formula & space group & system & method & remark & result \\
\hline
Al1 Fe8(01-12) surface & R-3 & - & r2SCAN & - & surface energy σ 2.5 J/m² \\
Dy1 Ge3 Ni1 & Cmmm & - & r2SCAN & - & mass per unit volume 8.21 g/cm³; energy above the convex hull of competing phases -13 meV atom⁻¹; D(E_F) 0.25 per eV per atom \\
Co2 Mn1 O6 Si1 & P-1 & - & r2SCAN+U & the magnetic order is undecided & maximum local moment m_max 2.62 Bohr magnetons; magnetisation μ_0M 0.35 T; lowest energy among non-FM spin configurations, referenced to FM -23 meV per magnetic atom \\
SbAs (antimony arsenide) & Pnma & - & r2SCAN & - & modulus of elasticity in shear 15 GPa; Young's modulus 38 GPa \\
LaRhB & Cmmm & - & r2SCAN & - & heat of formation -0.7 eV/atom \\
Mg2 N4 Si1 Zn2 & Pbca & - & r2SCAN & - & heat of formation -0.7 eV/atom \\
MnAuF3 & P1 & - & r2SCAN+U & - & volume per atom 14 A^3/atom \\
Cu1 Li1 Mg5 Ni1 O8 & Immm & double counting: following, bands: r2scan, kelvin: 600 & r2SCAN+DMFT at 600 K & - & minimum of the magnetic-ion character at the VBM and at the CBM (DMFT, 0 if gapless or if the gap is set by a wide band) 32 % \\